Simulation summary

Q: What does PBEsol on HSE06 geometries give for Mg on B's site next to a vacancy of B in BN (F-43m) (charge -1, spin 1/2, about C1 symmetry, nucleus: B with 4 N at 1.50 to 1.58 Å, 1.53 Å from the atom with the most spin) (remark: the ground state is unsure)?
A: The isotropic ¹¹B hyperfine coupling a is -10.1 MHz, the axial ¹¹B hyperfine coupling b (A∥ = a + 2b) is 1.78 MHz, the quadrupole coupling eQVzz/h of ¹¹B is -0.64 MHz and the net spin on the atom (in its Voronoi cell) is -0.001 electrons.